Computed values

Co₄GeSi₃ in P2₁, +1.5% [001] uniaxial strain / DFT (PBE) / density of states within about 0.4 eV of the Fermi level: 0.386 states/eV per atom